α-cristobalite SiO2(101) with 4.9 single silanols per nm², band of the O-H stretch of weakly hydrogen-bonded OH bonded to Si (the lower in wavenumber of 2 such; one mode per cell) at the reacting site before the step O-HfI3* + H2S → O-HfI2(SH)* + HI (earlier: HfI4 binds at O-H and loses I as HI), 1.6 nm² cell
functional: GGA-PBEsol
remark: not checked against measurements
per-cell infrared absorption intensity for light polarized normal to the surface: 150 km/mol

pristine Rh(111) slab, band of the antisymmetric deformation of CH3 bonded to Al and Rh (one mode per cell) at the reacting site after the step AlMe3 → AlMe2* + Me*, lateral cell size 1.0 nm²
functional: rev-vdW-DF2
remark: not checked against measurements; the product may have lower forms
per-cell infrared absorption intensity for light polarized normal to the surface: 0.0 km/mol

bare Mo(110), band of the umbrella of CH3 bonded to Al and Mo (one mode per cell) at the reacting site after the step AlMe3 → AlMe2* + Me*, 1.1 nm² cell
functional: GGA-PBEsol
remark: not checked against measurements; the product may have lower forms
per-cell infrared absorption intensity for light polarized normal to the surface: 0.0 km/mol

Si(100)-(2×1), with one H on each dimer atom, band of the skeletal bend at C bonded to two C and O (mixed with the rock of CH3 bonded to C; C-C stretch of CH bonded to two C; the highest in wavenumber of 4 such; 2 modes per cell) at the reacting site after the step Si-H* + Ir(acac)3 → Si-Ir(acac)2* + Hacac, 1.2 nm² cell
functional: GGA-PBEsol
remark: not checked against measurements; the product may have lower forms
per-cell infrared absorption intensity for light polarized normal to the surface: 0.1 km/mol

OH-terminated amorphous HfO2 (6.7 OH nm⁻²), band of the O-H stretch of OH bonded to Hf (one mode per cell) at the reacting site before the step O-H* + HfCl4 → O-HfCl3* + HCl, lateral cell size 1.2 nm²
functional: r²SCAN+rVV10
remark: not checked against measurements; one small patch, and a learned potential made the glass
per-cell infrared absorption intensity for light polarized normal to the surface: 9.9 km/mol

pristine Ru(0001) slab, band of the skeletal bend at C bonded to O and W (mixed with the skeletal bend at W bonded to four C and four Ru; the lower in wavenumber of 2 such; 2 modes per cell) at the reacting site after the step W(CO)5* → W(CO)4* + CO* (earlier: W(CO)6 dissociates at its bond to CO), lateral cell size 1.0 nm²
functional: r²SCAN+rVV10
remark: not checked against measurements; the product may have lower forms
per-cell infrared absorption intensity for light polarized normal to the surface: 0.0 km/mol

(0001) surface of β-Si3N4 bearing 6.0 NH2 and 6.0 NH per square nanometer, band of the rock of NH2 bonded to Si (mixed with the Si-N stretch of NH2 bonded to Si; motion of the slab's own bonds; the lower in wavenumber of 2 such; one mode per cell) at the reacting site after the step N-H* + N-Hf(NH2)3* → (N)2Hf(NH2)2* + NH3 (earlier: HfCl4 binds at N-H and loses Cl as HCl, then NH3 replaces the grafted group's Cl with NH2, releasing HCl (three times)), lateral cell size 1.5 nm²
functional: rev-vdW-DF2
remark: not checked against measurements; the product may have lower forms; less sure, as it couples to atoms that were held
per-cell infrared absorption intensity for light polarized normal to the surface: 10 km/mol

clean Si0.25Ge0.75(001)-2×1, band of the wag of SiH2 bonded to two Si (mixed with the twist of SiH2 bonded to two Si; one mode per cell) at the reacting site after the step Si2H6(g) → Si2H5* + H* (at the two atoms of one dimer (bare Si and bare Si)), 2.5 nm² cell
functional: r²SCAN+rVV10
remark: not checked against measurements; the product may have lower forms
per-cell infrared absorption intensity for light polarized normal to the surface: 3.5 km/mol

OH-terminated amorphous InGaZnO4 (6.9 OH nm⁻²), band of the bend of OH bonded to Ga and W (mixed with the symmetric Ga-O stretch of OH bonded to Ga and W; the 2nd highest in wavenumber of 3 such; one mode per cell) at the reacting site after the step O-WF5* + H2O → O-WF4(OH)* + HF (earlier: WF6 binds at O-H and loses F as HF), lateral cell size 1.2 nm²
functional: r²SCAN+rVV10
remark: not checked against measurements; one small patch, and a learned potential made the glass; the product may have lower forms
per-cell infrared absorption intensity for light polarized normal to the surface: 4.7 km/mol

AlN(10-10) with 1 ML NH2 atop surface Al and 1 ML H atop surface N (one per site), band of the Al-N stretch of NH2 bonded to Al (one mode per cell) at the reacting site after the step N-H* + SiMe3(NMe2) → N-SiMe3* + HNMe2, lateral cell size 0.9 nm²
functional: rev-vdW-DF2
remark: not checked against measurements; the product may have lower forms
per-cell infrared absorption intensity for light polarized normal to the surface: 19 km/mol

hydroxyl-covered (0001) facet of hexagonal-phase La2O3 (10.0 OH/nm²), band of the O-H stretch of weakly hydrogen-bonded OH bonded to Hf and two La (one mode per cell) at the reacting site after the step O-H* + HfCl4 → O-HfCl3* + HCl, lateral cell size 1.2 nm²
functional: GGA-PBEsol
remark: not checked against measurements; one of several forms of this termination; the product may have lower forms
per-cell infrared absorption intensity for light polarized normal to the surface: 17 km/mol

OH-terminated amorphous Al2O3 (7.2 OH nm⁻²), band of the bend of OH bonded to two Al (the 2nd highest in wavenumber of 4 such; one mode per cell) at the reacting site after the step O-H* + HfCl4 → O-HfCl3* + HCl, lateral cell size 1.1 nm²
functional: rev-vdW-DF2
remark: not checked against measurements; one small patch, and a learned potential made the glass; other bonds also changed, which the equation doesn't show; the product may have lower forms
per-cell infrared absorption intensity for light polarized normal to the surface: 25 km/mol

m-WO3(001) surface without adsorbates, band of the W-O stretch of O bonded to Mo and W (mixed with the Mo-O stretch of O bonded to Mo and W; Mo-Cl stretch of Cl bonded to Mo; one mode per cell) at the reacting site after the step MoO2Cl2 → MoO2Cl* + Cl*, lateral cell size 1.1 nm²
functional: rev-vdW-DF2
remark: not checked against measurements; the product may have lower forms; less sure, as it couples to atoms that were held
per-cell infrared absorption intensity for light polarized normal to the surface: 28 km/mol

pristine Ir(111) slab, band of the antisymmetric Si-C stretch of CH3 bonded to Si (mixed with the rock of CH3 bonded to Si; 2 modes per cell) at the reacting site before the step SiMe3* → SiMe2* + Me* (earlier: SiMe3(NMe2) dissociates at its bond to NMe2), lateral cell size 1.0 nm²
functional: GGA-PBEsol
remark: not checked against measurements
per-cell infrared absorption intensity for light polarized normal to the surface: 0.5 km/mol

pristine Al(111) slab, band of the bend of CH bonded to two C and Ru (the 6th highest in wavenumber of 6 such; 3 modes per cell) at the reacting site after the step RuCp2 → Ru(C5H5)* + C5H5*, lateral cell size 1.1 nm²
functional: GGA-PBEsol
remark: not checked against measurements; the product may have lower forms
per-cell infrared absorption intensity for light polarized normal to the surface: 43 km/mol